First-principles data

Ba2BiScO5 (#36)
functional: r2SCAN shifted to the HSE06 gap
real part of the refractive index for E ∥ a at 589 nm: 2.27
refractive index nb at 589 nm: 2.18
index of refraction for c-polarized light (589 nm): 2.19

BaAu2As4 (#70)
functional: r2SCAN+rVV10
magnitude of the As quadrupole coupling constant: 126 MHz
As NQR frequency ν_NQR (highest line): 65.9 MHz

Cr2CoNi3 (P2/c)
functional: r²SCAN
plasma energy ħω_p: 2.10 eV
square root of the mean-square Fermi velocity: 1.41 ×10⁵ m/s
ρ0 × λ: 17.3 ×10⁻¹⁶ Ω m²
minimum plasma energy ħω_p: 1.76 eV
largest principal value of ωp: 2.36 eV
figure of merit ρλ along the optimal transport axis: 14.4 ×10⁻¹⁶ Ω m²

Li2GaBS4 (I-4)
functional: HSE06
computed minimum direct band gap: 4.02 eV
computed electronic band gap Eg with SOC included: 4.01 eV

Pt3Te8 (#148)
functional: r2SCAN+rVV10
Re(ε) at 633 nm: -5.0
ε″(633 nm): 18

LuOsH5 (#63)
functional: r²SCAN
EFG Vzz (Lu): -9.35 ×10²¹ V/m²
ηQ(Lu): 0.15
magnitude of the Lu quadrupole coupling constant: 789 MHz
Lu NQR frequency ν_NQR (highest line): 169 MHz

La5Ru2Ge (#140)
functional: r²SCAN
number of 5d electrons per lanthanum atom in filled states: 2.1
DOS-weighted average of E − EF over occupied La 5d states: -1.92 eV
number of 4f electrons per lanthanum atom in filled states: 0.2
DOS-weighted average of E − EF over occupied La 4f states: -1.45 eV
number of 4d electrons per ruthenium atom in filled states: 7.4
DOS-weighted average of E − EF over occupied Ru 4d states: -1.97 eV

MnFe3B4 (#25)
functional: r²SCAN
nearest-neighbour spacing d(B–B): 1.78 Å
shortest Fe–B distance: 2.16 Å
shortest Mn–B distance: 2.16 Å